Calculated properties

PBE+D3(BJ) run on BiSbTe3 (space group R-3m), R-3m order with 33% unlike pairs finished: E − E(R-3m order, 0% unlike pairs) = 0.624 meV atom⁻¹
rev-vdW-DF2 run on Sc2InAl2N5 (space group R3m), R3m order with 12% unlike pairs (remark: doubtful: it includes the strain energy of another functional's geometry) finished: E − E(R-3m order, 0% unlike pairs) = -9.214 meV atom⁻¹
DFT (LDA) run on YSc2In2N5 (space group R3m), R3m order with 12% unlike pairs (remark: doubtful: it includes the strain energy of another functional's geometry) finished: E − E(R-3m order, 0% unlike pairs) = 5.291 meV atom⁻¹